Computed values

formula & space group & system & method & remark & result \\
\hline
amorphous ternary oxide containing gallium and zinc in a mole ratio of 1 to 1 & - & Ga atom (bonded to 4 O at 1.84 to 1.89 Å), quenched structure 5, no defects & HSE06 on r2SCAN geometries & such values missed their lab check; a learned potential made the glass & NQCC C_Q for Ga-71 36.4 MHz \\
GaAs (gallium arsenide) & - & complex of substitutional O on the As site and substitutional Se on the As site, charge +1, spin 1/2, about Cs symmetry, nucleus: Se with 4 Ga at 2.54 to 2.58 Å, part of the defect, 2.58 Å from the atom with the most spin & HSE06 & this charge is never the stable one; the isotropic part lacks core polarization; in a test radical the isotropic part was over 25% off the all-electron value & isotropic ⁷⁷Se hyperfine coupling constant 108 MHz; ⁷⁷Se dipolar hyperfine constant T (A∥ = A_iso + 2T) 21.9 MHz \\
Al₂O₃/Al₀.₂₅Ga₀.₇₅N(0001) interface & - & Al atom (bonded to 1 H at 1.73 Å and 4 N at 1.93 to 1.99 Å; bonded to the added H; 4.2 Å into the Al0.25Ga0.75N from the interface at the N face (000-1) of Al0.25Ga0.75N) at interstitial H (charge -1; 4.8 Å into the Al0.25Ga0.75N from the interface at the N face (000-1) of Al0.25Ga0.75N) in a stack & r2SCAN ΔSCF on HSE06 geometries & atoms' shifts narrowly missed their lab check; one small model of the interface; the glass has partly ordered; the frozen core made Al's shifts 12% off in test molecules & Al 2p XPS peak shift towards higher binding energy from the mean peak position inside defect-free Al₀.₂₅Ga₀.₇₅N -0.61 eV \\
elementary step H₂O* → OH* + H* on CO-covered Ir(111) with 7.8 preadsorbed CO per nm² & - & 1.03 nm² surface supercell & r2SCAN+rVV10//rev-vdW-DF2 & the same calculation in rev-vdW-DF2 missed its lab check on clean surfaces' barriers; the layer rearranges into a higher form than its reference, and a lower one may exist & activation energy from the adsorbed reactant 0.96 eV; E_TS − E(separately adsorbed products) 0.60 eV; transition-state energy relative to the gas-phase reactant 0.44 eV \\
gaseous Rh(CO)3 & - & name: tricarbonylrhodium & binary-encounter-Bethe (BEB) theory on G0W0 levels//ωB97X-D3(BJ) & not checked against measurements & Maxwellian EII rate coefficient at kT_e = 2 eV 7e-16 m³/s; Maxwellian EII rate coefficient at kT_e = 3 eV 4.2e-15 m³/s; Maxwellian EII rate coefficient at kT_e = 5 eV 2.2e-14 m³/s; Maxwellian EII rate coefficient at kT_e = 10 eV 1.1e-13 m³/s \\
the reaction N2H4* → 2 NH2* on Ru(10-15) precovered with 1.8 PhEt per nm² & - & 1.69 nm² cell, PhEt: ethylbenzene & RPBE//rev-vdW-DF2 & not checked against measurements & reaction energy at infinite separation of the adsorbed species -2.50 eV \\
amorphous ternary oxide containing indium and zinc in a mole ratio of 2 to 1 & - & In atom (bonded to 5 O; 3.88 Å from the defect) at an O vacancy (charge 0; the missing O was bonded to 4 In; nearest metals In at 1.7 Å, In at 2.4 Å, In at 2.5 Å, In at 2.8 Å and Zn at 3.7 Å) & LAK on r2SCAN geometries & such values missed their lab check, which had only other elements; a learned potential made the glass; includes a lasting rearrangement of the glass; the sign means little, as η is near 1 & C_Q(¹¹⁵In) 151 MHz \\
CoSi (cobalt monosilicide) & #198 & B20 structure, [100] uniaxial tensile loading, lateral stresses relaxed to zero & r2SCAN & - & lateral strain ε_lat normal to the plane containing the load axis and [010] at 1% longitudinal tensile strain -0.3 %; lateral strain ε_lat normal to the plane containing the load axis and [010] at 2.5% longitudinal tensile strain -0.7 %; lateral strain ε_lat normal to the plane containing the load axis and [010] at 5% longitudinal tensile strain -1.2 %; lateral strain ε_lat normal to the plane containing the load axis and [010] at 7.5% longitudinal tensile strain -1.7 %; lateral strain ε_lat normal to the plane containing the load axis and [010] at 10% longitudinal tensile strain -2.2 %; lateral strain ε_lat normal to the plane containing the load axis and [010] at 12.5% longitudinal tensile strain -2.6 % \\
zinc-blende ZnS & F-43m & Ag on Zn's site next to a vacancy of S, in its lowest form at each charge & DD-r2SCAN & not checked against measurements & (+1/-1) level relative to the valence band maximum 1.83 eV; pressure coefficient of the (+1/-1) charge transition level with respect to the valence band edge -139 meV/GPa; pressure coefficient of E_C − ε(+1/-1) 201 meV/GPa \\
HfS₂ (hafnium disulfide) & #164 & 1T, tension along [21̄1̄0], other stresses relaxed & r2SCAN+rVV10 & - & Cauchy stress at 1% tensile strain 1.42 GPa; Cauchy stress at 2.5% tensile strain 3.42 GPa; Cauchy stress at 5% tensile strain 6.41 GPa; Cauchy stress at 7.5% tensile strain 9.04 GPa; Cauchy stress at 10% tensile strain 11.4 GPa; Cauchy stress at 12.5% tensile strain 13.4 GPa \\
a-As₂Se₃ & - & reaction As-Se + HF → As-F + H-Se of one molecule with one As-Se bond, breaking one 2.49 Å bond, chosen for its low saddle-point energy, between an attacked As with 3 Se ligands and a leaving Se linking 2 As at an angle of 90° & r2SCAN+rVV10 & not checked against measurements; a learned potential made the glass & encounter complex energy relative to the infinitely separated molecule and glass -0.34 eV \\
pristine Mo(110) & - & band of the symmetric Mo-F stretch of F bonded to three Mo (one mode per cell) at the reacting site after the step WF6 → WF5* + F*, 1.1 nm² supercell & PBEsol & such values missed their lab check in r2SCAN+rVV10; the product may have lower forms & ν̃_harm 405 cm-1 \\
a-Y₂O₃ & - & one N2 molecule, at one cell's bottleneck, in a ring of 4 Y and 4 O atoms, centred 1.91 Å from the nearest atom of the undisturbed glass, closest contact N to O 2.32 Å & PBE0-D3(BJ) on r2SCAN+rVV10 geometries & not checked against measurements; a learned potential made the glass & permeation barrier (highest point on the lowest-barrier path through the glass, relative to the free gas) 2.62 eV; diffusion barrier (highest point on the lowest-barrier path through the glass, relative to the lowest-energy site) 2.29 eV \\
α-quartz silica & #154 & complex of substitutional S on the O site and a vacant Si site, charge state +1, total spin 1/2, approximate point group C1 & DD-PBE0 on HSE06 geometries & this charge is never the stable one & summed spin population Σρ(O) 0.45 electrons; summed spin population Σρ(S) 0.54 electrons; summed spin population Σρ(Si) 0.01 electrons \\
TS3 for Al–P cleavage by H₃PO₄ in the AlP cluster model Al(OH)₂(H₂O)-PH₂ in aqueous solution & - & 3 further explicit waters, etchant at 1 mol/L, a path on which the metal first binds the new group; at this point: H transfer & ωB97M-V/SMD//B3LYP-D4 & - & Wiberg bond order between the central Al and the leaving P 0.58; charge of the central Al in Knizia's intrinsic atomic orbital scheme 1.31 e; net atomic charge of the leaving P from IAO population analysis -0.16 e \\
dissociation of adsorbed Rh(CH₂CHCH₂)(CO)₂ into adsorbed Rh(CH₂CHCH)(CO)₂ and adsorbed H on the Si-terminated (011) surface of MnP-type RhSi (b < a < c setting) precovered with 7.6 I per nm² & - & 1.58 nm² surface supercell & harmonic transition-state theory on rev-vdW-DF2 & this method missed its lab check on clean surfaces' barriers; the layer rearranges into a higher form than its reference, and a lower one may exist; only an estimate, as no saddle converged; may be too fast, as any rise to the separated fragments isn't counted & log10 of the reactive sticking coefficient at 300 °C, neglecting site blocking by the layer -25.3 \\
a Ge dangling bond (backed by two Ge and one Si) near the interface of SiO2 on relaxed Si0.25Ge0.75(001) & - & 0.5 Å into the Si0.25Ge0.75 from interface 2, total charge 0, reaction: Ge-H → bare Ge + H in a nearby bond & HISS & one path at one site in one model; more than one step, with one saddle converged; the same calculation in HSE06 missed its lab check & forward reaction barrier 2.39 eV; activation energy of the reverse reaction 0.82 eV \\
AuAl₂ (purple plague) & #225 & vacancy-mediated migration of Y, substitutional on the Al site, paired with V_Al & r2SCAN & not checked against measurements; may not be converged with the cell's size & impurity–vacancy binding energy (positive if attractive) 0.70 eV \\
interstitial H in amorphous In-Ga-Sn oxide (In:Ga:Sn = 4:1:1) & - & charge +1, as a hydroxyl whose O is bonded to Ga at 1.92 Å, Sn at 2.37 Å, In at 2.43 Å, with the next O 1.53 Å from H & r2SCAN & a learned potential made the glass; this method's wavenumbers just missed their lab check & harmonic O–H stretch wavenumber 2651 cm-1; d(O–H) 1.020 Å; Q_B(H) 0.64 e \\
Hf(HBr)(NH₂)Br₃(ads) → Hf(NH₂)Br₃(ads) + HBr(ads) on mixed-terminated (Hf/N) HfN(100) & - & - & optB88-vdW//rev-vdW-DF2 & the same calculation in rev-vdW-DF2 missed its lab check; freeing the products takes more than this barrier; a reactant or product has no intact minimum & activation energy from the adsorbed reactant 0.19 eV \\
intermediate of the gas-phase protolysis Ru(dmpd)2 + HI → Ru(dmpd)I + Hdmpd & - & singlet, whose only reacting bonds are the old Ru-C and the new H-C; Hdmpd: 2,4-dimethyl-1,3-pentadiene, dmpd: 2,4-dimethylpentadienyl & ωB97X-D3(BJ) & - & ΔS(298 K, 1 bar) relative to separated reactants -142.4 J/(mol K); length of the additional Ru-H bond between the two reactants 1.88 Å; MBO of the extra Ru–H bond between the two reactants 0.23; sum of Hirshfeld atomic charges Σq over the fragment from reactant 1 0.60 e \\
an O vacancy with added F near the interface of monoclinic HfO2(001) on amorphous SiO2 & - & 0.8 Å into the monoclinic HfO2 from interface 2 & HSE06 & one site in one model; this method missed its lab check & Fermi-contact term A_iso for Hf-177, atom of highest spin density, q = 0 218.7 MHz \\
the aqueous cleavage of the Si-Si bond of Si(OH)3-SiH2F (a cluster model of silicon) by HF & - & 3 further explicit waters, etchant at 1 mol/L, associative path & DLPNO-CCSD(T)/CBS//B3LYP-D4 plus ωB97M-V/SMD solvation & this method missed its lab check & Gibbs energy change ΔG for forming the prereaction complex from the separated reactants at 25 °C 24.6 kJ mol⁻¹; G_rel of the 1st TS (Si–F formation with 2-fold H transfer, 25 °C, separated reactants as reference) 54.0 kJ mol⁻¹; G_rel of the 1st intermediate (adduct, T = 25 °C, referenced to separated reactants) 37.9 kJ mol⁻¹; ΔG(separated reactants → TS2) for Si–Si bond cleavage at 25 °C 88.5 kJ mol⁻¹; Gibbs energy of the 2nd intermediate with respect to the infinitely separated reactants at 25 °C (bond ruptured, new group attached to the centre) 61.7 kJ mol⁻¹; Gibbs free energy of TS3 (3 H transfers) relative to the separated reactants at 25 °C 62.9 kJ mol⁻¹ \\
amorphous ternary oxide containing indium and zinc in a mole ratio of 1 to 5 & - & Zn atom (bonded to 4 O at 1.93 to 2.28 Å), quenched structure 4, no defects & HSE06 on r2SCAN geometries & such values missed their lab check; a learned potential made the glass & ⁶⁷Zn quadrupole coupling C_Q (eQV_zz/h) 25.7 MHz \\
zircon (ZrSiO₄) & - & interstitial Ag atom & HSE06 & a lower state may be missing; the carriers may be the host's own; less sure for a partly filled d or f shell; a charge may not be stable; the host's gap may be too narrow; this method missed its lab check & (+3/+2) level relative to the valence band maximum 0.23 eV; (+3/+2) level's depth below the conduction band minimum 6.23 eV \\
solid MgF₂ & P42/mnm & etch reaction MgF2(s) + 2 N2H4(g) → MgF2(N2H4)2(g) & r2SCAN+rVV10 & - & overall reaction energy, normalised to the number of atoms removed 1.66 eV \\
gaseous CF3CH2OCF2CHF2 & - & name: 1,1,2,2-tetrafluoroethyl 2,2,2-trifluoroethyl ether & binary-encounter-Bethe (BEB) theory on G0W0 levels//ωB97X-D3(BJ) & this method missed its lab check & peak electron-impact total ionization cross section (TICS) 16.5 Å² \\
amorphous SiO₂ on an amorphous InGaZnO₄ substrate (structural model 2) & - & O atom (bonded to 2 Ga at 1.84 to 1.86 Å and 1 Zn at 2.06 Å; 2.6 Å from the defect's centre; 3.3 Å into the amorphous InGaZnO4 from the interface) at an O vacancy with 2 N in place of 2 O beside it (charge +5; spin moment 1 μB; 4.0 Å into the amorphous InGaZnO4 from the interface) in a stack & HSE06 ΔSCF & atoms' shifts narrowly missed their lab check; one small model of the interface; the mean of any spin-split line; includes a wider rearrangement of the stack; an unsure alignment; atoms move off their sites; the defect has rebonded away from its first site & E_B(O 1s, with defect) − E_B(O 1s, same atom without defect) 1.84 eV \\
4H-silicon carbide & - & complex of substitutional Al on the Si site and substitutional B on the Si site, lowest-energy configuration for each charge state & HSE06 & it may have changed its form; not checked against measurements & change in defect formation energy at -2% biaxial strain in the (001) plane for charge state 0 -124 meV \\
one Ne atom on free-standing monolayer 1H-MoS2 with a vacancy of one Mo and three of its S neighbours (cut from the upper face) & - & at the transition state for passing through & HSE06-D3(BJ) on r2SCAN+rVV10 geometries & the defect has reconstructed, with an atom moved to another site & largest antiparallel atomic moment, magnitude in the PAW sphere 0.72 μ_B; largest per-atom magnetic moment, absolute size within its PAW sphere 0.72 μ_B; calculated HOMO–LUMO gap at the Γ point in a periodic sheet of 77 atoms 1.25 eV \\
amorphous In2O3 & - & O atom (neighbours In at 2.06 Å (which has 4 O), In at 2.09 Å (5 O), In at 2.10 Å (6 O); 2.94 Å from the defect) at an O vacancy with one H 2.6 Å away (charge -1; as H on metal; the missing O was bonded to 4 In; the metals nearest to the vacant site are In at 1.8 Å, In at 2.1 Å, In at 2.3 Å, In at 3.0 Å and In at 3.9 Å) & r2SCAN & such values missed their lab check; a learned potential made the glass; it may ionize in a larger cell; metals trap two of the electrons, and in HSE06 such forms are almost never as stable as charge +1; the sign means little, as η is near 1 & ¹⁷O C_Q 4.48 MHz; electric field gradient asymmetry parameter 0.98 \\
α-alumina & #167 & substitutional C on the O site, M_tot = 2 μ_B at q = 0, M_tot = 1 μ_B at q = -1 & HSE06 & - & mass-weighted atomic displacement between the relaxed 0 and -1 charge states 1.50 amu^½ Å; maximum ionic displacement between the 0 and -1 charge states 0.11 Å \\